{"formula": "GaLuO3", "sg": "R3c", "xc": "r2SCAN", "magnetic moment per atom [Bohr magnetons per atom]": 0.0}
{"formula": "Y3AsTe2Cl2", "sg": "Cmmm", "xc": "r²SCAN+rVV10", "magnetic moment per atom [Bohr magnetons per atom]": 0.0}
{"formula": "Hg2TlLi3Te4", "sg": "P-3m1", "xc": "r2SCAN", "magnetic moment per atom [Bohr magnetons per atom]": 0.0}
{"formula": "Ta2Hf3Ge3C", "sg": "P6_3/mcm", "xc": "r2SCAN", "magnetic moment per atom [Bohr magnetons per atom]": 0.0}
{"formula": "Nd3C18Se2F5", "sg": "P1", "xc": "r²SCAN+rVV10", "remark": "4f moments left out", "magnetic moment per atom [Bohr magnetons per atom]": 0.0}
{"formula": "TaCd2LuO6", "sg": "C2/m", "xc": "r²SCANh", "magnetic moment per atom [Bohr magnetons per atom]": 0.0}
{"formula": "PbZr(BO3)2", "sg": "R32", "xc": "r2SCAN", "magnetic moment per atom [Bohr magnetons per atom]": 0.0}
{"formula": "Cu2Ni3Ce", "sg": "P6/mmm", "xc": "r2SCAN", "magnetic moment per atom [Bohr magnetons per atom]": 0.0}
{"formula": "tetragonal InTlSe2", "xc": "rev-vdW-DF2", "magnetic moment per atom [Bohr magnetons per atom]": 0.0}
{"formula": "VTiO4", "sg": "Cmmm", "xc": "r²SCAN+U", "remark": "the magnetic order is undecided", "magnetic moment per atom [Bohr magnetons per atom]": 0.2}
{"formula": "MgPbCs2F6", "sg": "Fm-3m", "xc": "PBE", "magnetic moment per atom [Bohr magnetons per atom]": 0.0}
{"formula": "CaFeF5", "sg": "C2/c", "xc": "r²SCAN+U", "magnetic moment per atom [Bohr magnetons per atom]": 0.0}
{"formula": "Li2ZrP2", "sg": "P-3m1", "xc": "rev-vdW-DF2", "magnetic moment per atom [Bohr magnetons per atom]": 0.0}
{"formula": "LiBF4", "sg": "Cmcm", "xc": "r²SCAN+rVV10", "magnetic moment per atom [Bohr magnetons per atom]": 0.0}
{"formula": "KBa", "sg": "Cmcm", "xc": "PBE", "magnetic moment per atom [Bohr magnetons per atom]": 0.0}
{"formula": "CsSnBrCl2", "sg": "P4/mbm", "xc": "r²SCAN+rVV10", "magnetic moment per atom [Bohr magnetons per atom]": 0.0}